Cs3CuPdS4 in Cmcm, No. 63, element: Cu | harmonic phonons in HSE06 (as a correction to r²SCAN's) | lowest HSE06 optical phonon frequency at Γ (negative if imaginary): -14 cm⁻¹ | highest Γ-point phonon frequency without LO-TO splitting (HSE06): 374 cm⁻¹ | lowest phonon frequency at cell-doubling wavevectors (HSE06, negative if imaginary): -7 cm⁻¹ | HSE06 most negative phonon frequency (0 if no imaginary modes): -14 cm⁻¹ | HSE06 maximum phonon frequency ω_max: 378 cm⁻¹